Calculated properties

Compound  Symmetry  Case  Theory  Remark  m<sub>e</sub>* [mₑ]
Si<sub>2</sub>GeN<sub>4</sub>  P2<sub>1</sub>/m  +1% uniaxial strain along [100]  PBE  doubtful  0.55